Simulation summary

| Formula | Symmetry | Case | Functional | Result |
|---|---|---|---|---|
| In₄NiPd | Fmmm, No. 69 | In-site Mg, sublattice concentration 1/16 | DFT-r2SCAN | length of lattice vector a 9.001 Å; cell parameter along the b axis 9.002 Å; length of lattice vector c 11.59 Å; average distance from the impurity site to the 4 nearest atoms 2.743 Å; atomic volume change ΔΩ/Ω0 -0.438 % |
| Y₄AsPSe₂ | P2/m, No. 10 | neutral Y vacancy (next to 1 As, 2 P and 3 Se), 32 atoms/cell | DFT-PBEsol | N(E) within ~0.4 eV of EF 0.268 states/eV per atom |